DFT results

We ran r²SCAN on an In atom (bonded to 6 O; to 5 O without the defect; 2.68 Å from the defect) at interstitial H (charge -1; as a hydroxyl; nearest metals Zn at 2.5 Å, Zn at 2.6 Å, In at 2.7 Å, Ga at 3.0 Å and Zn at 3.0 Å) in amorphous In-Ga-Zn oxide (In:Ga:Zn = 1:3:6) (remark: such values missed their lab check, which had only other elements; a learned potential made the glass; it may ionize in a larger cell; metals trap two of the electrons, and in HSE06 such forms are almost never as stable as charge +1; includes a lasting rearrangement of the glass) and found that its ¹¹⁵In C_Q is -198 MHz and its quadrupolar asymmetry is 0.67.
When an In atom (bonded to 6 O at 2.10 to 2.39 Å) in amorphous phase of In-Ga-Zn-O with 1:1:2 cation stoichiometry (undefected host, quenched structure no. 1) is calculated with r2SCAN with semicore states (remark: such values missed their lab check, which had only other elements; a learned potential made the glass), the ¹¹⁵In C_Q is -120 MHz.
We ran LAK on r2SCAN geometries on an In atom (neighbours O at 2.11, 2.13, 2.27, 2.30 and 2.34 Å; H at 1.85 Å; nearest metal Zn at 3.05 Å; 1.85 Å from the defect) at an O vacancy holding one H (charge -1; as H on metal; the missing O was bonded to 4 In; nearest metals In at 1.9 Å, In at 2.0 Å, In at 2.3 Å, In at 2.3 Å and Ga at 3.5 Å) in amorphous phase of In-Ga-Zn-O with 3:1:2 cation stoichiometry (remark: such values missed their lab check, which had only other elements; a learned potential made the glass; metals trap two of the electrons, and in HSE06 such forms are almost never as stable as charge +1) and found that its ¹¹⁵In C_Q is 259 MHz and its quadrupolar asymmetry is 0.70.
When an In atom (bonded to 5 O; 3.62 Å from the defect) at an O vacancy holding two H (charge 0; as two H on metals; the missing O was bonded to 3 In and 1 Zn; nearest metals In at 2.1 Å, In at 2.1 Å, In at 2.1 Å, In at 3.3 Å and In at 3.8 Å) in amorphous phase of In-Ga-Zn-O with 4:1:1 cation stoichiometry is calculated with HSE06 on r2SCAN geometries (remark: such values missed their lab check, which had only other elements; a learned potential made the glass; includes a lasting rearrangement of the glass), the ¹¹⁵In C_Q is 189 MHz.
When an In atom (neighbours O at 2.10, 2.10, 2.21 and 2.21 Å; H at 1.85 Å; nearest metal Ga at 3.18 Å; 1.85 Å from the defect) at an O vacancy holding one H (charge +1; as H on metal; the missing O was bonded to 3 Ga; nearest metals Ga at 1.6 Å, Ga at 2.1 Å, Ga at 2.7 Å, Ga at 2.8 Å and In at 3.3 Å) in amorphous InGaZnO4 (cooled at 3 K/ps) is calculated with r²SCAN (remark: such values missed their lab check, which had only other elements; a learned potential made the glass; includes a lasting rearrangement of the glass), the ¹¹⁵In C_Q is -182 MHz and the quadrupolar asymmetry is 0.81.
When an In atom (bonded to 5 O; 3.98 Å from the defect) at interstitial H (charge +1; as a hydroxyl; nearest metals Ga at 2.4 Å, In at 2.6 Å, In at 2.6 Å, In at 2.9 Å and In at 3.2 Å) in non-crystalline In-Ga oxide of metal composition In:Ga = 1:1 is calculated with LAK on r2SCAN geometries (remark: such values missed their lab check, which had only other elements; a learned potential made the glass), the ¹¹⁵In C_Q is 261 MHz.
We ran LAK on r2SCAN geometries on an In atom (bonded to 6 O; 3.39 Å from the defect) at an O vacancy holding two H (charge 0; as two H on metals; the missing O was bonded to 4 In; nearest metals In at 2.1 Å, In at 2.1 Å, In at 2.3 Å, In at 2.5 Å and In at 3.5 Å) in non-crystalline In-Zn oxide of metal composition In:Zn = 1:1 (remark: such values missed their lab check, which had only other elements; a learned potential made the glass; includes a lasting rearrangement of the glass) and found that its ¹¹⁵In C_Q is -259 MHz.
We ran LAK on r2SCAN geometries on an In atom (bonded to 6 O at 2.09 to 2.40 Å) in non-crystalline In-Zn oxide of metal composition In:Zn = 1:3 (undefected host, quenched structure no. 1) (remark: such values missed their lab check, which had only other elements; a learned potential made the glass) and found that its ¹¹⁵In C_Q is 282 MHz.
When an In atom (bonded to 6 O at 2.10 to 2.38 Å) in amorphous phase of In-Ga-Zn-O with 4:2:3 cation stoichiometry (undefected host, quenched structure no. 4) is calculated with HSE06 on r2SCAN geometries (remark: such values missed their lab check, which had only other elements; a learned potential made the glass), the ¹¹⁵In C_Q is -169 MHz.
We ran r²SCAN on an In atom (bonded to 5 O; 3.94 Å from the defect) at interstitial H (charge -1; as a hydroxyl; nearest metals In at 2.6 Å, In at 2.7 Å, In at 2.7 Å, In at 3.2 Å and In at 3.2 Å) in amorphous In2O3 (remark: such values missed their lab check, which had only other elements; a learned potential made the glass; it may ionize in a larger cell; metals trap two of the electrons, and in HSE06 such forms are almost never as stable as charge +1; includes a lasting rearrangement of the glass) and found that its ¹¹⁵In C_Q is 283 MHz and its quadrupolar asymmetry is 0.58.
When an In atom (bonded to 5 O; 2.63 Å from the defect) at interstitial H (charge -1; as a hydroxyl; nearest metals In at 2.6 Å, In at 2.7 Å, Zn at 2.8 Å, Ga at 2.8 Å and Zn at 3.2 Å) in amorphous phase of In-Ga-Zn-O with 2:1:1 cation stoichiometry is calculated with LAK on r2SCAN geometries (remark: such values missed their lab check, which had only other elements; a learned potential made the glass; it may ionize in a larger cell; metals trap two of the electrons, and in HSE06 such forms are almost never as stable as charge +1; the sign means little, as η is near 1), the ¹¹⁵In C_Q is -171 MHz.
We ran r²SCAN on an In atom (bonded to 7 O; to 6 O without the defect; 3.81 Å from the defect) at an O vacancy (charge 0; the missing O was bonded to 3 In; nearest metals In at 1.9 Å, In at 2.0 Å, In at 2.3 Å, In at 3.5 Å and In at 3.8 Å) in amorphous phase of In-Ga-Zn-O with 10:1:1 cation stoichiometry (remark: such values missed their lab check, which had only other elements; a learned potential made the glass; it may ionize in a larger cell; the sign means little, as η is near 1) and found that its ¹¹⁵In C_Q is 144 MHz and its quadrupolar asymmetry is 0.96.
We ran r²SCAN on an In atom (bonded to 5 O at 2.09 to 2.27 Å) in amorphous In-Ga-Zn oxide (In:Ga:Zn = 5:1:3) (defect-free, quenched sample 1) (remark: such values missed their lab check, which had only other elements; a learned potential made the glass; the sign means little, as η is near 1) and found that its ¹¹⁵In C_Q is 221 MHz and its quadrupolar asymmetry is 0.90.
When an In atom (bonded to 6 O; 2.89 Å from the defect) at interstitial H (charge +1; as a hydroxyl; nearest metals In at 2.5 Å, In at 2.6 Å, In at 2.8 Å, In at 2.9 Å and In at 2.9 Å) in non-crystalline In-Ga oxide of metal composition In:Ga = 3:1 is calculated with HSE06 on r2SCAN geometries (remark: such values missed their lab check, which had only other elements; a learned potential made the glass; the sign means little, as η is near 1), the ¹¹⁵In C_Q is -197 MHz.
We ran r²SCAN on an In atom (bonded to 5 O; 3.45 Å from the defect) at interstitial H (charge -1; as H on metal; nearest metals Zn at 1.6 Å, Zn at 2.0 Å, Zn at 2.5 Å, Zn at 2.7 Å and Zn at 3.1 Å) in amorphous phase of In-Ga-Zn-O with 1:1:4 cation stoichiometry (remark: such values missed their lab check, which had only other elements; a learned potential made the glass; usually not the lowest form at this charge) and found that its ¹¹⁵In C_Q is -196 MHz and its quadrupolar asymmetry is 0.60.
We ran r²SCAN on an In atom (bonded to 6 O; 3.85 Å from the defect) at an O vacancy holding two H (charge 0; as two H on metals; the missing O was bonded to 3 In; nearest metals In at 2.1 Å, In at 2.1 Å, In at 2.1 Å, Ga at 3.2 Å and Zn at 3.7 Å) in amorphous phase of In-Ga-Zn-O with 1:2:1 cation stoichiometry (remark: such values missed their lab check, which had only other elements; a learned potential made the glass) and found that its ¹¹⁵In C_Q is -402 MHz and its quadrupolar asymmetry is 0.06.